{"compound": "surface-fluorinated monoclinic HfO2(001) bearing 7.6 bridging fluorine atoms per square nanometer", "system": "N atom (bonded to 2 C and Si, and to Hf of the surface) of intact adsorbed SiMe3(NMe2), 0.95 nm⁻² coverage", "method": "PBEsol ΔSCF on r2SCAN+rVV10 geometries", "remark": "not checked against measurements; one of several forms of this termination; the surface is metastable, as it has a lower form", "N 1s BE shift referenced to N attached to 2 C and one Si in TMSDMA vapor [eV]": 0.85}
{"compound": "hydroxylated (001) face of anatase-phase TiO2 bearing 4.7 terminal OH groups per square nanometer", "system": "N atom (in C4H13N2Si; bonded to 2 C and Si; accepting an H bond from O) of the adsorbed product of the step O-H* + SiH(NMe2)3 → O-SiH(NMe2)2* + HNMe2, 0.78 nm⁻² coverage", "method": "r2SCAN ΔSCF on r2SCAN+rVV10 geometries", "remark": "not checked against measurements; the real surface's full reconstruction is left out; the product may have lower forms", "chemical shift ΔEb of the N 1s core level relative to N with 2 C and one Si as bonded neighbours in an isolated HSi(NMe2)3 molecule [eV]": 0.61, "N 1s core-level shift in the initial-state approximation, referenced to N bonded to 2 C and Si in gaseous HSi(NMe2)3 [eV]": 1.77, "final-state component of the N 1s XPS shift relative to N with 2 C and Si neighbors in gaseous tris(dimethylamino)silane [eV]": -1.16}
{"compound": "wurtzite GaN", "space_group": "P63mc", "system": "complex of a substitutional beryllium impurity at the gallium site and a vacant nitrogen site, charge 0, atom: N with 1 Be at 1.70 Å and 3 Ga at 1.95 to 1.97 Å, 1.7 Å from the defect", "method": "HSE06 ΔSCF on r2SCAN geometries", "remark": "such values missed their lab check", "change in nitrogen 1s binding energy from its perfect-crystal value [eV]": -0.24}
{"compound": "adsorbate-free Co (0001) facet", "system": "N atom (bonded to 3 C, and to Co of the surface) of intact adsorbed NEt3, 1.19 nm⁻² coverage", "method": "r2SCAN ΔSCF on r2SCAN+rVV10 geometries", "remark": "not checked against measurements; the hole is probably overscreened in this small cell", "core-level N 1s binding-energy shift (relative to N bonded to 3 C in gaseous NEt3, after adding the adsorbate-free surface's work function) [eV]": 0.46, "final-state (screening) part of the N 1s shift (relative to N bonded to 3 C in gaseous NEt3, after adding the adsorbate-free surface's work function) [eV]": -2.34}
{"compound": "hydroxylated bixbyite In2O3(111), with 3.4 bridging OH per nm²", "system": "N atom (in C8H24N4Ta; bonded to 2 C and Ta, and to In of the surface) of the adsorbed product of the step O-H* + Ta(NMe2)5 → O-Ta(NMe2)4* + HNMe2, coverage 0.56 per nm²", "method": "HSE06 ΔSCF on r2SCAN+rVV10 geometries", "remark": "not checked against measurements; the product may have lower forms", "ΔBE(N 1s) referenced to N with 2 C neighbors and one Ta neighbor in gaseous Ta(NMe2)5, 5-atom average [eV]": -0.60}
{"compound": "a-Si3N4 surface at coverages of 4.3 nm⁻² for NH2 and 4.3 nm⁻² for NH", "system": "N atom (in a molecule with no bond to the surface; bonded to 2 C and Si; accepting an H bond from N) of intact adsorbed SiMe3(NMe2), 0.86 nm⁻² coverage", "method": "HSE06 ΔSCF on r2SCAN+rVV10 geometries", "remark": "not checked against measurements; one small patch, and a learned potential made the glass; the surface is metastable, as it has a lower form", "N 1s BE shift referenced to N attached to 2 C and one Si in TMSDMA vapor [eV]": -0.54}
{"compound": "pristine α-Al2O3(0001)", "system": "N atom (bonded to 2 C and Ta, and to Al of the surface; N-C 1.48 to 1.49 Å, N-Ta 2.44 Å, N-surface Al 1.94 Å) of intact adsorbed Ta(NMe2)5, 0.73 nm⁻² coverage", "method": "PBEsol ΔSCF on r2SCAN+rVV10 geometries", "remark": "not checked against measurements; partly dissociated, with a bond stretched by over 18%; at best metastable, as a reacted form is lower", "ΔBE(N 1s) referenced to N with 2 C neighbors and one Ta neighbor in gaseous Ta(NMe2)5, 5-atom average [eV]": 0.54}
{"compound": "adsorbate-free W (110) facet", "system": "N atom (in C4H12N2Ti; bonded to 2 C and Ti, and to W of the surface) of the adsorbed product of the step Ti(NMe2)3* → Ti(NMe2)2* + NMe2* (earlier: Ti(NMe2)4 dissociates at its bond to NMe2), 0.88 nm⁻² coverage", "method": "RPBE ΔSCF on r2SCAN+rVV10 geometries", "remark": "not checked against measurements; the product may have lower forms", "N 1s BE shift vs. N bonded to 2 C and Ti in Ti(NMe2)4(g) (adsorbate-free surface WF added) [eV]": 0.42}
{"compound": "bare (10-10) facet of hexagonal wurtzite ZnO", "system": "N atom (in C2H6N; bonded to 2 C, and to 2 Zn of the surface) of the adsorbed product of the step ZrCp(NMe2)3 → Zr(C5H5)(NMe2)2* + NMe2*, 0.75 nm⁻² coverage", "method": "HSE06 ΔSCF on r2SCAN+rVV10 geometries", "remark": "not checked against measurements; the product may have lower forms", "shift in N 1s binding energy from N bonded to 2 C and Zr in gas-phase ZrCp(NMe2)3 (mean over 3 atoms) [eV]": 0.00}
{"compound": "bare NiSi (010) substrate (Pnma axes, b < a, c)", "system": "N atom (bonded to 2 C and W, and to Si of the surface; one of 2 alike) of intact adsorbed W(NtBu)2(NMe2)2, 0.44 nm⁻² coverage", "method": "PBEsol ΔSCF on r2SCAN+rVV10 geometries", "remark": "not checked against measurements; the thin slab distorts; the surface is metastable, as it has a lower form; partly dissociated, with a bond stretched by over 18%", "core-level N 1s binding-energy shift (relative to N bonded to 2 C and W in gaseous W(NtBu)2(NMe2)2, after adding the adsorbate-free surface's work function) [eV]": 0.56}
{"compound": "adsorbate-free Ta (110) facet", "system": "N atom (bonded to 2 C and Hf) of intact adsorbed HfCp(NMe2)3, 0.81 nm⁻² coverage", "method": "RPBE ΔSCF on r2SCAN+rVV10 geometries", "remark": "not checked against measurements; partly dissociated, with a bond stretched by over 18%; the hole is probably overscreened in this small cell; a charge-transfer final state, so the main line may lie higher", "core-level N 1s binding-energy shift (relative to N bonded to 2 C and Hf in gaseous HfCp(NMe2)3, a mean over 3 such atoms, after adding the adsorbate-free surface's work function) [eV]": 0.09}
{"compound": "hydroxyl-covered hexagonal La2O3(0001) bearing 10.0 OH groups per square nanometer", "system": "N atom (in C4H13HfN2O; bonded to 2 C and Hf; accepting an H bond from O; one of 2 alike) of the adsorbed product of the step O-Hf(NMe2)3* + H2O → O-Hf(NMe2)2(OH)* + HNMe2 (earlier: Hf(NMe2)4 binds at O-H and loses NMe2 as HNMe2), 0.83 nm⁻² coverage", "method": "PBEsol ΔSCF on r2SCAN+rVV10 geometries", "remark": "not checked against measurements; one of several forms of this termination; the surface is metastable, as it has a lower form; the product may have lower forms; a little less sure, as it converged slowly", "shift of the nitrogen 1s binding energy from that of nitrogen bonded to 2 C and one Hf in tetrakis(dimethylamino)hafnium vapour [eV]": -2.06}